crystal; space group; case; method; WF [eV]
Sc3In2Se6; -; slab cut parallel to the (010) plane, about 12 Å thick (on the ordered crystal's own axes), with Ga for the outermost In; GGA-PBEsol; 5.1
Ta4W; -; (100) film, about 7 Å thick ({210} on the underlying cubic axes), with V for the outermost Ta; GGA-PBEsol; 4.1
MgRh2(10-10) surface; P63/mmc, hexagonal; 13.2 Å film; rev-vdW-DF2; 4.4
Sc2O; -; (101) film, about 12 Å thick, with Ga for the outermost Sc; GGA-PBEsol; 3.4
Ni3Si4(001) surface; C2/m, monoclinic; 17.9 Å film; LDA; 4.7
Y2Fe3Si(10-10) surface; P63/mmc, hexagonal; 13.2 Å film; GGA-PBEsol; 3.0
Ti2Pt3(010) surface; Cmcm, orthorhombic; 4.7 Å film; r²SCAN; 4.5
Sr4RhAg; -; (010) film, about 14 Å thick (on the ordered crystal's own axes), with Ca for the outermost Sr; HSEsol; 2.8